HSE06 run on Hg2Pd3 [C2/m, monoclinic] finished: computed band gap = 0.00 eV
HSE06 run on Co2IrSi3 [P4/mmm], on the lattice of Ru2IrSi3 finished: computed band gap = 0.00 eV
HSE06+D3 run on Te2P2Se [R-3m], on the lattice of Te2As2Se finished: computed band gap = 0.40 eV
GW (G0W0@r²SCAN) run on hafnium disulfide (HfS2) [R-3m, rhombohedral], [0001] axis strained uniaxially by -1% (remark: doubtful: the step to a band edge, which was taken from another method's bands, may not hold here) finished: computed band gap = 2.17 eV; vs experimental value: HfS2 (P-3m1): band gap 1.96 eV (n-type)
r²SCAN run on RbCdIrBr4Cl2 [C2, monoclinic] finished: computed band gap = 2.26 eV
B3PW91 run on K2GeBr4 [C2/m], +0.5% biaxial strain in the (001) plane finished: computed band gap = 3.54 eV
SCAN+rVV10 run on HfPtGa [P-6m2, hexagonal] finished: computed band gap = 0.00 eV
HSE06+D3(BJ) run on Bi2Sb2SeSTe4 [P2/m, monoclinic] finished: computed band gap = 0.53 eV